Simulation summary

orthorhombic RuCrO4 in Cmmm, (100) face, d_slab = 12.6 Å by r²SCAN+rVV10 (remark: doubtful) → magnetization M 0.34 μB/atom
VWMoGe6 in Fmm2, (100) surface, 7.0 Å film by r²SCAN → magnetization M 0.28 μB/atom